crystal, symmetry, system, experiment, method, formation energy per atom [eV atom⁻¹]
InSbTe3, P321, -, -, r2SCAN+rVV10, -0.2
tetragonal Ga2Zn2Sr3As2O5, I4/mmm, -, -, DFT-r2SCAN, -1.9
cubic AlF (aluminum fluoride), F-43m, -, -, DFT-r2SCAN, -1.0
tetragonal intermetallic CsPt2Zn2, I4/mmm, -, -, r2SCAN+rVV10, -0.2
trigonal Bi13Se2 (bismuth selenide), P-3m1, -, -, r2SCAN+rVV10, -0.1
cubic BeO (beryllium oxide), Pm-3n, -, BeO (P63mc): formation enthalpy -610.9 kJ/mol (298 K), DFT-r2SCAN, -2.9
orthorhombic Cs3Cu2Br5 (cesium copper bromide), Pnma, -, -, r2SCAN+rVV10, -1.4
LaRu2C2, Fddd, -, -, DFT-r2SCAN, -0.2
triclinic Sc3Bi2SbO12, P-1, -, -, r2SCAN+rVV10, -2.3
monoclinic Rb2CaHgF6 (rubidium calcium mercury fluoride), P2_1/m, -, -, DFT-r2SCAN, -2.9
TiAl2Ge, I4/mmm, -, -, DFT-r2SCAN, -0.4
monoclinic La2TbAu2As4 (lanthanum terbium gold arsenide), Cm, -, -, DFT-r2SCAN, -1.2
orthorhombic AgPb2Nb3O10 (silver lead niobium oxide), Imm2, -, -, HSEsol, -2.2
Pt13Ag2Au3B2, P31m, -, -, DFT-r2SCAN, -0.1
tetragonal BaEr3Co7Si7 (barium erbium cobalt silicide), P4/nmm, -, -, DFT-r2SCAN, -0.7
tetragonal RbZr2N3 (rubidium zirconium nitride), I4/mmm, -, -, r2SCANh, -1.5
tetragonal CsAuSn14Te14 (cesium gold tin telluride), I4/m, -, -, r2SCAN+rVV10, -0.3
tetragonal Sn5InBeMg2Cu11Te20, I-4, -, -, r2SCAN+rVV10, -0.3
orthorhombic CuTe2O4Br, Pca2_1, -, -, r2SCAN+rVV10, -0.9
AgHfF7, P21, -, -, r2SCAN+rVV10, -2.7
NiCu2Al3, R3m, -, -, DFT-r2SCAN, -0.3
rhombohedral Zn2ScYP2O2, R3m, -, -, DFT-HSE06, -1.9
orthorhombic SrAl2O4 (strontium aluminum oxide), Pnma, -, SrAl2O4 (SOL-A): formation enthalpy -559.4 kcal/mol (298 K), DFT-r2SCAN, -3.2
Os2Ga5Si, C2/m, no spin, -, DFT-r2SCAN, 0.0